Simulation summary

Formula; Space group; Case; Functional; Remark; Result
Zn3HgMgTe5; No. 160; -; PBE; -; volume 32 Å³ per atom
ordered Mg0.25Zn0.75S; No. 38; -; PBE; -; formation energy -1.0 eV per atom
ZnBe3O3Se; No. 6; -0.75% uniaxial strain along [100]; PBEsol; -; electron effective mass 0.37 electron masses
Mn; No. 229; -; r2SCAN; not the ground state; "density of states within about 0.2 eV of the Fermi level 1.900 states/eV per atom; mean Fermi velocity 2.425 10⁵ m/s; spin polarisation near the Fermi level 76.53 %; elastic constant C11 102.0 GPa; elastic constant C12 357.5 GPa; elastic constant C44 141.8 GPa"
Pd2CoFe9; No. 123; -; MACE-MPA-0 (machine-learned potential); -; "elastic constant C44 109.2 GPa; Poisson's ratio (Hill average) 0.329; longitudinal speed of sound in a polycrystal 5.668 km/s; transverse speed of sound in a polycrystal 2.860 km/s; elastic Debye temperature 410.6 K"
Ni2CoRuSi8; No. 10; -; LAK; -; formation energy -0.2 eV per atom
ordered Sc0.75Al0.25N; No. 12; -1.6% biaxial strain in the (001) plane; PBEsol; -; calculated band gap 0.2 eV
BiSbTe3; -; sheet, +1.5% biaxial strain in its plane; HSE06@PBE; -; calculated band gap 1.1 eV